{"formula": "HfO2", "sg": "Pca21", "case": "interstitial Ag (Ag_{i}) diffusion, path: the lowest for long-range travel along one line, charge 0", "xc": "r2SCAN", "remark": "a rival form or path lies close; the supercell may bias an open shell's anisotropy; it may have changed its form; not checked against measurements", "activation energy for migration under +2% biaxial strain in the (001) plane [eV]": 0.858}